First-principles data

Formula & Symmetry & System & Functional & Remark & ⁹¹Zr dipolar hyperfine term T (A∥ = a_iso + 2T) [MHz] \\
\hline
monoclinic ZrO2 & P21/c & W on Zr's site, charge +1, spin 1/2, about C1 symmetry, nucleus: Zr with 7 O at 2.05 to 2.27 Å, 3.44 Å from the atom with the most spin & DFT-HSE06 & hardly checked against measurements for such a metal; the isotropic part lacks core polarization & -1.17 \\
ordered Hf0.5Zr0.5O2 & Pc & Ta–H defect pair (Ta_Hf–H_i), polar orthorhombic phase, Hf and Zr in alternate (001) planes, charge -1, spin 1/2, about C1 symmetry, nucleus: Zr with 7 O at 2.03 to 2.27 Å, 3.42 Å from the atom with the most spin & PBEsol on HSE06 geometries & hardly checked against measurements for such a metal; the isotropic part lacks core polarization & 0.57 \\